{"compound": "Sc3AlCrN5", "space_group": "Pm", "method": "r2SCAN meta-GGA", "atomic volume [Å³ per atom]": 11}